DFT results

Crystal & Symmetry & System & Functional & Remark & Highest zone-center phonon [cm-1] \\
\hline
Pd$_{2}$PtV & P4/mmm, tetragonal & - & HISS & without LO-TO splitting & 215 \\
AuLiNb & Cmme, orthorhombic & pressure: 9 GPa & DFT (PBEsol) & without LO-TO splitting & 490 \\
anti-CdI2-type dititanium oxide & - & +2% [1$\bar{1}$00] uniaxial strain, lateral dimensions fixed & HISS & without LO-TO splitting & 498 \\
FeNiPt$_{2}$ & P4/mmm, tetragonal & - & EAM (force field) & without LO-TO splitting & 240 \\
AsO$_{2}$Sc$_{2}$ & I4/mmm, tetragonal & - & DFT (PBEsol) & without LO-TO splitting & 630 \\
BiSbTe5 & Cm & -2% uniaxial strain along [010] & rVV10 & without LO-TO splitting & 161 \\
BaIn$_{2}$O$_{4}$ & I4$_{1}$/amd, tetragonal & - & SevenNet-l3i5 (machine-learned potential) & without LO-TO splitting & 563 \\
NbTaV$_{4}$ & F$\bar{4}$3m, cubic & in the unit cell of ZrNbV$_{4}$ & MACE-MPA-0 (machine-learned potential) & without LO-TO splitting & 223 \\